{"compound": "HfZrO₄", "space_group": "Pc, monoclinic", "system": "tungsten replacing hafnium, polar orthorhombic phase, Hf and Zr in alternate (001) planes, charge -2, spin 1, about C1 symmetry, nucleus: Zr with 7 O at 2.04 to 2.27 Å, 3.42 Å from the atom with the most spin", "method": "HSE06", "remark": "not checked against measurements; this charge is never the stable one", "⁹¹Zr quadrupole coupling constant CQ [MHz]": 19.1, "asymmetry parameter η": 0.32}
{"compound": "monoclinic ZrO₂", "system": "defect pair of nitrogen replacing oxygen and yttrium replacing zirconium, charge +1, spin 1/2, on the O site with 3 Zr at a mean 2.09 Å, about C1 symmetry, nucleus: Zr with 7 O at 2.04 to 2.30 Å, 3.14 Å from the atom with the most spin", "method": "DD-PBE0 on HSE06 geometries", "⁹¹Zr quadrupole coupling constant CQ [MHz]": -36.2, "site spin magnetisation (Voronoi-cell integration) [electrons]": 0.011}
{"compound": "ZrSiO4", "space_group": "I41/amd", "system": "P on Si's site next to a vacancy of Zr, charge 0, spin 1/2, about C1 symmetry, nucleus: Zr with 8 O at 2.12 to 2.28 Å, 4.22 Å from the atom with the most spin", "method": "HSE06", "remark": "this charge is never the stable one", "⁹¹Zr quadrupole coupling constant CQ [MHz]": 13.3, "asymmetry parameter η": 0.87, "site spin magnetisation (Voronoi-cell integration) [electrons]": 0.000}